DFT results

Crystal & Symmetry & System & Theory & Remark & Result \\
\hline
2H-MoS2 & P63/mmc & Sr on Mo's site & r²SCAN+rVV10 & this charge state isn't settled & net atomic charge of Sr from Bader analysis, defect charge state -3 1.25 e \\
rhombohedral germanium(II) telluride & - & Sr on the Ge site & r²SCAN+rVV10 & - & net atomic charge of Sr from Bader analysis, defect charge state 0 1.41 e \\